Computed values

Calculations on La3YO6 (R-3) with DFT (r2SCAN) yield a V/N of 17.5 Å³ per atom.